{"compound": "trigonal Cd1 Hg1 S1 Te1", "space_group": "P3m1", "system": "+0.5% strain applied along the [0001] axis", "method": "PBE+D3(BJ)", "strain energy [meV per atom]": 0.132, "σ (uniaxial, tension positive) [GPa]": 0.292}
{"compound": "M'-type LuTaO4", "system": "+2% (001) biaxial strain", "method": "PET-OMat-S (machine-learned potential)", "remark": "doubtful: this method may have relaxed the cell to another structure than the given one", "strain energy [meV per atom]": 7.984, "avg. in-plane stress (+ = tension) [GPa]": 5.001}
{"compound": "orthorhombic Si2 Ta1 Ti1", "space_group": "Cmmm", "system": "+0.8% (010) biaxial strain", "method": "PET-OMAD-S (machine-learned potential)", "strain energy [meV per atom]": 2.016, "avg. in-plane stress (+ = tension) [GPa]": 2.644}
{"compound": "SnGeSi14", "space_group": "P-42m", "system": "+3% uniaxial strain along [001]", "method": "PET-OMAD-S (machine-learned potential)", "strain energy [meV per atom]": 5.590, "σ (uniaxial, tension positive) [GPa]": 2.893}
{"compound": "Fe1 I2", "system": "2D sheet, biaxial strain ε_∥ = +2%", "method": "MACE-MPA-0 (machine-learned potential)", "remark": "not the ground state", "strain energy [meV per atom]": 4.531, "avg. in-plane σ_2D (tension > 0) [N/m]": 0.739}
{"compound": "GeBi2Te4", "system": "sheet, +1% uniaxial strain in its plane, at right angles to a shortest lattice vector, other dimensions held", "method": "PBE", "strain energy [meV per atom]": 0.480, "uniaxial membrane stress (negative in compression) [N/m]": 0.753}
{"compound": "trigonal Ga1 In2 N3", "space_group": "P3m1", "system": "+3% shear deformation between [1-100] and [0001]", "method": "PET-MAD-S 1.6 (machine-learned potential)", "strain energy [meV per atom]": 2.209, "stress in shear [GPa]": 1.649}
{"compound": "NaO4I", "space_group": "I41/a", "system": "+2.4% uniaxial strain along [110]", "method": "LDA", "strain energy [meV per atom]": 1.235, "σ (uniaxial, tension positive) [GPa]": 1.181}
{"compound": "SnSiO4", "space_group": "P2", "system": "+2.4% biaxial strain in the (100) plane, other dimensions held", "method": "MACE-MPA-0 (machine-learned potential)", "strain energy [meV per atom]": 3.822, "avg. in-plane stress (+ = tension) [GPa]": 1.655}
{"compound": "monoclinic S4 Se4 Sn2 W1 Zr1", "space_group": "C2/m", "system": "+0.75% (100) biaxial strain", "method": "MACE-MPA-0 (machine-learned potential)", "strain energy [meV per atom]": 0.625, "avg. in-plane stress (+ = tension) [GPa]": 0.523}
{"compound": "monoclinic S2 Se2 Sn1 Zr1", "space_group": "Cm", "system": "+1.2% (100) biaxial strain", "method": "LDA", "strain energy [meV per atom]": 2.474, "avg. in-plane stress (+ = tension) [GPa]": 1.364}
{"compound": "tetragonal Hg4 S3 Te1", "space_group": "I-42m", "system": "-1.2% (001) biaxial strain", "method": "Stillinger-Weber (force field)", "strain energy [meV per atom]": 1.714, "avg. in-plane stress (+ = tension) [GPa]": -0.848}
{"compound": "monoclinic Ge3 Ni4 Si1", "space_group": "Pm", "system": "-2.4% (100) biaxial strain", "method": "LDA", "remark": "doubtful", "strain energy [meV per atom]": 9.774}
{"compound": "rhombohedral C4 Nb1 Zr3", "space_group": "R-3m", "system": "+2% (0001) biaxial strain", "method": "PET-OMat-S (machine-learned potential)", "strain energy [meV per atom]": 14.41, "avg. in-plane stress (+ = tension) [GPa]": 8.929}
{"compound": "rhombohedral In2 N7 Sc5", "space_group": "R-3m", "system": "+0.75% (0001) biaxial strain", "method": "PET-OMat-S (machine-learned potential)", "strain energy [meV per atom]": 1.735, "avg. in-plane stress (+ = tension) [GPa]": 3.067}
{"compound": "tetragonal Ag2 Si2 Sr1", "space_group": "I4/mmm", "system": "+2% (001) biaxial strain", "method": "PET-OMAD-S (machine-learned potential)", "strain energy [meV per atom]": 5.396, "avg. in-plane stress (+ = tension) [GPa]": 2.291}
{"compound": "hexagonal B2 Rh6 Sn5", "space_group": "P-62m", "system": "+1.6% strain applied along the [11-20] axis", "method": "SevenNet-l3i5 (machine-learned potential)", "strain energy [meV per atom]": 1.347, "σ (uniaxial, tension positive) [GPa]": 1.593}
{"compound": "monoclinic Br2 H8 N4 Zn1", "space_group": "C2/m", "system": "-1% (001) biaxial strain", "method": "r2SCAN", "strain energy [meV per atom]": 0.510, "avg. in-plane stress (+ = tension) [GPa]": -0.535}
{"compound": "trigonal Au2 Ge2 Te5", "space_group": "P-3m1", "system": "-0.8% strain applied along the [1-100] axis", "method": "rev-vdW-DF2", "strain energy [meV per atom]": 0.294, "σ (uniaxial, tension positive) [GPa]": -0.481}
{"compound": "orthorhombic Ge1 O8 Si3", "space_group": "Immm", "system": "-4.5% [010] uniaxial strain, lateral dimensions fixed", "method": "rigid-ion Morse (force field)", "strain energy [meV per atom]": 29.26, "σ (uniaxial, tension positive) [GPa]": -26.00}
{"compound": "monoclinic Ga1 In4 P1 Sb4", "space_group": "Cm", "system": "+1% (010) biaxial strain", "method": "r2SCAN", "strain energy [meV per atom]": 1.687, "avg. in-plane stress (+ = tension) [GPa]": 0.898}
{"compound": "tetragonal Ge1 Hf1 N8 Si4", "space_group": "I-4", "system": "+0.5% strain applied along the [001] axis", "method": "PBEsol", "strain energy [meV per atom]": 0.060, "σ (uniaxial, tension positive) [GPa]": 0.448}
{"compound": "Ga1 P1", "system": "+0.8% (001) biaxial strain", "method": "PBE+D3", "strain energy [meV per atom]": 1.041, "avg. in-plane stress (+ = tension) [GPa]": 1.030}
{"compound": "Bi1 Sb3 Se2 Te4", "system": "2D sheet, in-plane uniaxial ε = +0.8%, ⊥ shortest lattice translation", "method": "PET-OMAD-S (machine-learned potential)", "strain energy [meV per atom]": 0.278, "uniaxial membrane stress (negative in compression) [N/m]": 0.365}